First-principles data

| Formula | Symmetry | Case | Theory | Substitutional energy [eV] |
|---|---|---|---|---|
| Ta4MoSSe9 | Cm | As substituting for Se (site 9 of 9), 1 in 27 | r2SCAN+D3(BJ) | 1.51 |